Calculated properties

When Oᵢ-Oᵢ in alpha-quartz SiO₂ (charge +1, C1 but nearly C2 symmetry) is calculated with HSE06 at r2SCAN's lattice, the O–O bond length at the defect is 1.139 angstrom.